With DFT (PBEsol), we obtain for a neutral Si-on-C antisite defect (SiC) in CSc3Si (Pm-3m) (supercell size: 35 atoms, reference: pure elements) a formation energy of 3.9 eV.

Calculations on a neutral vanadium vacancy (Vac(V)) in Ir3VY2 (R-3m) (supercell size: 24 atoms, reference: pure elements) with MACE-MPA-0 (machine-learned potential) yield a formation energy of 1.8 eV.

With PET-OMat-S+D3(BJ) (machine-learned potential), we obtain for a neutral Zn vacancy (VZn) (site 1 of 2) in MgO4SnZn2 (Cm) (supercell size: 32 atoms, reference: pure elements) a formation energy of 1.5 eV.

Calculations on a neutral Te vacancy (VTe) (next to 1 Ca and 5 La) in CaLa3Te4 (Cmmm) (supercell size: 32 atoms, reference: pure elements) with DFT (PBEsol) yield a formation energy of 4.0 eV.

Calculations on a neutral Ga vacancy (VGa) (site 1 of 3) in AlAsGaSb (Pmm2) (supercell size: 24 atoms, reference: pure elements) with PET-MAD-S 1.6 (machine-learned potential) yield a formation energy of 0.4 eV.

With DFT-LDA, we obtain for a neutral H interstitial defect (H(i)) in F6HgMn (R-3) (supercell size: 32 atoms, reference: pure elements) (remark: doubtful: it includes the strain energy of another functional's geometry) a formation energy of -0.9 eV.

With HSE06 hybrid DFT, we obtain for a neutral Sn-on-Si antisite defect (SnSi) (site 11 of 12) in GeSi12Sn3 (Cm) (supercell size: 32 atoms, reference: pure elements) (remark: doubtful: it includes the strain energy of another functional's geometry) a formation energy of 0.1 eV.

With rVV10, we obtain for a neutral Te-on-Se antisite defect (TeSe) (site 2 of 3) in Hf4S3Se3Te2 (P1) (supercell size: 24 atoms, reference: pure elements) (remark: doubtful: it relaxed to a cell whose proportions differ from the given one's by over 8%) a formation energy of 0.9 eV.

With DFT (PBEsol), we obtain for a neutral O self-interstitial (O(i)) in Ac2MnO2Se2 (P-1) (supercell size: 28 atoms, reference: pure elements) a formation energy of -1.2 eV.

With r²SCAN+SOC, we obtain for a neutral Bi-on-Te antisite defect (BiTe) (site 1 of 2) in BiTe3Y4 (I4/mmm) (supercell size: 40 atoms, reference: pure elements) a formation energy of 0.7 eV.

Calculations on a neutral I vacancy (next to 1 Mg and 2 V) in a sheet of MgVI4 (36-atom cell, from the pure elements) with DFT (PBEsol) yield a formation energy of 3.2 eV.

With PET-MAD-S 1.6 (machine-learned potential), we obtain for a neutral Rh vacancy (4-fold site) in AgRh5Se8 (I-4m2) (28-atom cell, from the pure elements) a formation energy of 0.9 eV.

Calculations on a neutral In-on-Ga antisite defect (InGa) (site 2 of 2) in Al3Ga2In2P7 (P1) (supercell size: 28 atoms, reference: pure elements) with PBEsol+D3 (remark: doubtful: it includes the strain energy of another functional's geometry) yield a formation energy of 0.3 eV.

Calculations on a neutral Se-on-Bi antisite in GeBi2Se4 (R-3m) (under +0.8% of biaxial strain in the (0001) plane (on the ordered crystal's own axes), 28-atom cell, from the pure elements) with r2SCAN meta-GGA (remark: doubtful: it includes the strain energy of another functional's geometry) yield a formation energy of -0.8 eV.

With DFT (PBEsol), we obtain for a neutral Al vacancy (VAl) in Al2As3B (I-4m2) (supercell size: 30 atoms, reference: pure elements) a formation energy of 2.4 eV.

With r²SCAN+SOC, we obtain for a neutral Al vacancy (VAl) (next to 2 N) in Al4As3Ga4N5 (Cm) (supercell size: 32 atoms, reference: pure elements) a formation energy of 2.8 eV.

With TPSS, we obtain for a neutral Ag vacancy (VAg) (9-fold site) in Ag4Mg6Y (P-6m2) (supercell size: 33 atoms, reference: pure elements) (remark: doubtful: it includes the strain energy of another functional's geometry) a formation energy of 0.5 eV.

Calculations on a neutral Se vacancy (VSe) (site 1 of 3) in Hf2S5Se3Sn2 (Pm) (supercell size: 24 atoms, reference: pure elements) with HSE06+D3(BJ) (remark: doubtful: it includes the strain energy of another functional's geometry) yield a formation energy of 1.9 eV.

With r²SCAN+SOC, we obtain for a neutral Pd vacancy (VPd) (site 2 of 2) in Pd4Sc5Zn (P4/mmm) (supercell size: 40 atoms, reference: pure elements) (remark: doubtful: it includes the strain energy of another functional's geometry) a formation energy of 2.4 eV.

With r2SCAN meta-GGA, we obtain for a neutral In vacancy (site 3 of 5) in Ag3In5 (Pmm2) (32-atom cell, In-rich) a formation energy of 0.4 eV.

Calculations on a neutral O interstitial in ZrSnS4 (C2/m) (36-atom cell, from the pure elements) with MACE-MPA-0+D3(BJ) (machine-learned potential) yield a formation energy of -1.0 eV.

With WC, we obtain for a neutral Y-on-Pt antisite defect (YPt) in La2Pt2Y (P4/mbm) (supercell size: 30 atoms, reference: pure elements) (remark: doubtful: it includes the strain energy of another functional's geometry) a formation energy of 3.4 eV.

With TM, we obtain for a neutral C vacancy (VC) (next to 3 Ge and 1 Si) in C2GeSi7 (R3m) (supercell size: 30 atoms, reference: pure elements) (remark: doubtful: it includes the strain energy of another functional's geometry) a formation energy of -0.3 eV.

With r2SCAN meta-GGA, we obtain for a neutral C vacancy (VC) (site 3 of 3) in C8Ta5Ti3 (C2/m) (supercell size: 32 atoms, reference: pure elements) a formation energy of 0.9 eV.